Compound	Symmetry	Case	Theory	Remark	Ionization potential (IP) [eV]
(100) Rb₂AsOF₅ surface	I4mm	11.8 Å thin film	HSE06	-	7.3
(100) Ba₂TiSe₄ surface	I4/mmm	9.8 Å thin film	r²SCAN	-	4.4
CrGaSe3	P21/m	sheet, 1 layer	rVV10	-	5.5
(112̄0) K₂CuIrH₆ surface	P3̄m1	5.6 Å thin film	HSEsol	-	4.2
(010) Pb₃Sn₂S₂Te₃ surface	Cm	4.4 Å thin film	PBEsol	-	4.7
Cd4ZnO5	R3m	(11-20) surface, 5.2 Å film	r²SCAN	-	5.6
AgCdAlTe3	Cm	(010) surface, 4.4 Å film	PBEsol	-	5.2
CaZrP₂	-	(112̄0)-oriented film, slab thickness of about 9 Å, indexed in the ordered cell, Ca atoms nearest the surface replaced with Ba	BEEF-vdW	-	3.4
(112̄0) Zn₂In₂O₅ surface	R3m	3.4 Å thin film	HSE06	-	6.6
(112̄0) MgCuAs surface	P3m1	4.1 Å thin film	HSE06	-	5.1
(110) InGaSSe surface	Pmn2₁	11.8 Å thin film	PBEsol+D3	doubtful: the cells may differ in a second way, such as a distortion that only some of them made, so their differences needn't come from the stated change	5.4
ZrP₂O₆F₂	P3̄m1	atomically thin sheet, 2 layers thick	HSEsol	-	9.3